We ran rev-vdW-DF2 on Co(CO)3(NO) on the Al/Co-terminated (110) surface of CoAl at an initial CO coverage of 4.4 nm⁻² (0.91 nm² surface supercell) and found that its shortest adsorbate-surface Co-Co bond length is 2.56 Å, its shortest interfacial Co–Al bond, adsorbate Co to surface Al is 2.90 Å, its shortest interfacial C–Co bond, adsorbate C to surface Co is 1.80 Å, its shortest interfacial C–Al bond, adsorbate C to surface Al is 2.31 Å, its shortest interfacial O–Al bond, adsorbate O to surface Al is 1.98 Å and its shortest interfacial N–Co bond, adsorbate N to surface Co is 1.75 Å.